PET-MAD-S 1.6 (machine-learned potential) run on Sn6GePb9 (R3m) finished: lowest optical phonon frequency at Γ (imaginary shown as negative) = 11.80 cm⁻¹
PBE+D3(BJ) run on ordered ZnSe₀.₅Te₀.₅ (R3m, No. 160) finished: lowest optical phonon frequency at Γ (imaginary shown as negative) = 43.33 cm⁻¹